Simulation summary

| compound | system | theory | remark | initial-state O 1s core-level binding energy shift relative to the O average in the defect-free film [eV] |
|---|---|---|---|---|
| a-InGaZnO4 model prepared by cooling at 3 K/ps | O atom (neighbours Ga at 1.94 Å (which has 5 O), In at 2.08 Å (5 O), In at 2.20 Å (6 O), In at 2.24 Å (6 O)), defect-free, quenched sample 4 | DFT (r2SCAN) | not checked against measurements; a learned potential made the glass | 0.30 |